DFT results

We ran PBEsol ΔSCF on r2SCAN+rVV10 geometries on a surface Zr atom (bonded to 6 O, and to Cl of the adsorbate; 1.3 Å below the adsorbate-free surface's top heavy atom; one of 4 alike) beside reacted SiMeCl3 (split into CH3Cl2Si (on O and Zr) and Cl (on Zr)) on ZrO₂(-111) (monoclinic, clean surface) (areal coverage of 0.75 per square nanometer) (remark: its lab check passed, but had no case like this; other products may be lower; less sure for a transition metal in a compound) and found that its E_B(Zr 3d5/2) − E_B(substrate Zr 3d5/2) is 0.07 eV.